DFT results

Formula  Symmetry  Method  Theoretical lowest direct bandgap [eV]
LiLuGeO4  Cmcm  HSE06  5.04